First-principles data

- Ir₃Pd in Pmmn, No. 59: DFT-HSE06 theoretical E_g 0.00 eV
- Y₉In₃O₂ in P3̄m1, No. 164, applied [112̄0]–[11̄00] shear of +1.8%: optB88-vdW theoretical E_g 0.00 eV
- Ti₄AlC₂Se in P6̄m2, No. 187, lattice fixed to that of Hf₄AlC₂Se: DFT-r2SCAN theoretical E_g 0.00 eV
- LaRuPbSi in P21/m, +2% uniaxial strain along [010], other dimensions held: optB88-vdW theoretical E_g 0.00 eV
- V₂MoS₈ in Cmm2, No. 35, 1.5 GPa: rev-vdW-DF2 theoretical E_g 0.00 eV
- HfTi7O16 in P1, -2% uniaxial strain along [001]: DFT-HSE06 theoretical E_g 3.90 eV
- V₅S₂ in I4/mmm, No. 139: HSE06+D3(BJ) theoretical E_g 0.00 eV
- C₁₀H₁₂N₂Te₄ in P1̄, No. 2: rVV10 theoretical E_g 1.52 eV